DFT results

bare C54-TiSi2(001), surface Ti atom (bonded to 8 Si, and to O and C of the adsorbate; level with the adsorbate-free surface's top heavy atom) beside intact adsorbed Mo(CO)6, coverage 0.64 per nm²; RPBE ΔSCF on r2SCAN+rVV10 geometries (remark: its lab check passed, but had no case like this; the thin slab distorts; the surface is metastable, as it has a lower form; at best metastable, as a reacted form is lower); ΔE$_{B}$(Ti 2p3/2) relative to the substrate line 0.51 eV